## Re2Ir3Zn [P4/mmm]
PBEsol results
DOS near EF (about ±0.2 eV): 0.666 states/eV per atom

## beta-Cr2N [P-31m], -2.4% uniaxial strain along [0001]
r2SCAN results
DOS near EF (about ±0.2 eV): 0.952 states/eV per atom
strain energy: 3.838 meV atom⁻¹
stress along the uniaxial loading direction (positive for tension): -5.992 GPa